transition-state theory on rev-vdW-DF2//r2SCAN+rVV10 run on a-SiO₂ with an OH site density of 4.1 sites/nm², reaction O-H* + HfCl4 → O-HfCl3* + HCl at a full inhibitor layer of (dimethylamino)trimethylsilane (bound by SiMe3(NMe2) + H* → SiC3H9* + C2H7N; 2.8 per nm²), less one molecule per cell,, in-plane cell area 1.45 nm², pressure of the gas 10 Pa (remark: not checked against measurements; one patch of a glass that a learned potential made; the slab has a lower form; with estimated vibrations) finished: log10 of the net rate per site in s⁻¹ at 150 °C, ignoring competing reactions = 1.0, log10 of the net rate per site in s⁻¹ at 250 °C, ignoring competing reactions = 0.7, log10 of the net rate per site in s⁻¹ at 350 °C, ignoring competing reactions = 0.6
transition-state theory on r2SCAN+rVV10 run on clean TiN(100), reaction [C4H9N]H* + Ru(EtCp)2 → [C4H9N]Ru(EtCp)* + EtCpH (Ru(EtCp)2 = bis(ethylcyclopentadienyl)ruthenium) at a full inhibitor layer of butylamine (bound by BuNH2 → C4H10N* + ½ H2; 5.6 per nm²), less one molecule per cell,, in-plane cell area 1.78 nm², pressure of the gas 10 Pa (remark: not checked against measurements; a lower path may exist; from a constrained structure, not a true saddle; the final products' energy is unknown; with estimated vibrations) finished: log10 of the net rate per site in s⁻¹ at 150 °C, ignoring competing reactions = -64.7, log10 of the net rate per site in s⁻¹ at 250 °C, ignoring competing reactions = -52.5, log10 of the net rate per site in s⁻¹ at 350 °C, ignoring competing reactions = -44.2
transition-state theory on rev-vdW-DF2//r2SCAN+rVV10 run on amorphous Si₃N₄ with surface densities of 4.3 NH₂ and 4.3 NH per nm², reaction [C2H3O2]* + Ru(acac)3 → acac* + [C2H3O2]Ru(acac)2 (Ru(acac)3 = tris(acetylacetonato)ruthenium) at a full inhibitor layer of acetic acid (bound by AcOH + NH2* → C2H3O2* + NH3; 4.3 per nm²), less one molecule per cell,, in-plane cell area 1.16 nm², pressure of the gas 10 Pa (remark: not checked against measurements; its edge-sharing tetrahedra may be unusually reactive; one patch of a glass that a learned potential made; the slab has a lower form; with estimated vibrations) finished: log10 of the net rate per site in s⁻¹ at 150 °C, ignoring competing reactions = -34.6, log10 of the net rate per site in s⁻¹ at 250 °C, ignoring competing reactions = -28.7, log10 of the net rate per site in s⁻¹ at 350 °C, ignoring competing reactions = -24.7
transition-state theory on r2SCAN+rVV10 run on clean (110) surface of molybdenum, reaction [C6H5N]H* + InMe3 → [C6H5N]InMe2* + CH4 (InMe3 = trimethylindium) at a full inhibitor layer of aniline (bound by aniline → C6H6N* + ½ H2; 2.6 per nm²), in-plane cell area 1.54 nm², pressure of the gas 10 Pa (remark: not checked against measurements; with estimated vibrations) finished: log10 of the net rate per site in s⁻¹ at 150 °C, ignoring competing reactions = -8.2, log10 of the net rate per site in s⁻¹ at 250 °C, ignoring competing reactions = -6.9, log10 of the net rate per site in s⁻¹ at 350 °C, ignoring competing reactions = -6.0